* In3LaY2Ga3 in Amm2: DFT (r2SCAN) mean distance from La to its 11 nearest neighbours 3.322 Å
* In3La2YGa3 in Amm2: DFT (r2SCAN) mean distance from La to its 11 nearest neighbours 3.361 Å